Compound, Space group, System, Theory, Result
NiAuBi3, No. 11, -, mBEEF, N(E) within ~0.2 eV of EF 0.436 states/eV per atom
Ta3Cu, P4/mmm, -, LDA, N(E) within ~0.2 eV of EF 0.972 states/eV per atom; mean magnitude of the group velocity on the Fermi surface 3.492 10⁵ m/s
RbKHgP, No. 186, -, HSE06, N(E) within ~0.2 eV of EF 0.531 states/eV per atom
LaAgBi2, No. 129, -, PBEsol, N(E) within ~0.2 eV of EF 0.367 states/eV per atom; arithmetic mean of the Voigt and Reuss shear moduli 28.80 GPa; E_VRH 75.03 GPa; c11 104.7 GPa; c12 46.18 GPa; c13 51.83 GPa
PdSb2, No. 58, under uniaxial strain of -2.4% in the [010] direction, r2SCAN, N(E) within ~0.2 eV of EF 0.343 states/eV per atom; energy difference ΔE with respect to the unstrained lattice 6.179 meV atom⁻¹; uniaxial stress σ (positive in tension) -3.613 GPa
Nb8Ag, No. 139, biaxially strained by +0.5% in the (001) plane, MVS, N(E) within ~0.2 eV of EF 0.940 states/eV per atom
HfCu5Al4, No. 123, -, LDA, N(E) within ~0.2 eV of EF 0.364 states/eV per atom
TaSiP, P4/nmm, -, PBEsol, N(E) within ~0.2 eV of EF 0.229 states/eV per atom; arithmetic mean of the Voigt and Reuss shear moduli 111.9 GPa; E_VRH 280.7 GPa; c11 330.6 GPa; c12 119.1 GPa; c13 96.24 GPa